According to HSE, Na2AgAuPb2Se4 in P-1, #2 has a mean nearest-neighbour (NN) distance of silver for a coordination number of 2 of 2.463 Å.